Calculated properties

formula & space group & system & functional & remark & effective mass of electrons [m_e] \\
\hline
cubic At1 K2 La1 O6 & Fm-3m & - & LAK & - & 0.44 \\
Cr2Ga2Se5S & Cm & - & rev-vdW-DF2 & - & 0.81 \\
orthorhombic S4 Sb4 Se4 Si1 & Imm2 & - & PBEsol+D3 & doubtful & 0.25 \\
trigonal Cs2 H6 Si1 & P-3m1 & - & DFT-r2SCAN & - & 0.41 \\
rhombohedral Bi2 Po2 S1 & R-3m & nanosheet, 2 layers & rev-vdW-DF2 & - & 0.04 \\
rhombohedral Ga2 La1 Lu1 O6 & R32 & - & DFT-r2SCAN & - & 0.44 \\
Bi4S2TeSeCl4 & Cm & - & DFT (LDA) & - & 0.55 \\
monoclinic Ag1 Ga1 S1 Se1 & Pc & - & AK13 & - & 0.25 \\